Simulation summary

crystal & case & theory & remark & energy to transfer the dopant from the Si0.5Ge0.5 interior to the interface [eV] & energy to transfer the dopant from the NiSi0.5Ge0.5 interior to the interface [eV] & partitioning energy (bulk NiSi0.5Ge0.5 minus bulk Si0.5Ge0.5) [eV] \\
\hline
B in place of Ge or Si at the interface of NiSi0.5Ge0.5(10-1) on Si0.5Ge0.5(111) & 1.88×10¹⁴ per cm² & r2SCAN & an idealized interface; this method failed its lab check & -0.63 & -0.90 & 0.26 \\